DFT results

Within BLYP, CdNb8 (I4/mmm) is found to have a mean density of states in a window of roughly ±0.2 eV centred on EF of 1.019 states/eV per atom. CoNi2Si (F-43m) was studied in HSEsol, where its mean density of states in a window of roughly ±0.2 eV centred on EF equals 0.424 states/eV per atom, its avg. Fermi velocity vF equals 4.088 10⁵ m/s, its VRH shear modulus G equals 64.80 GPa, its polycrystalline Young's modulus (Hill) equals 179.8 GPa, its elastic constant C11 equals 294.6 GPa and its elastic constant C12 equals 252.4 GPa.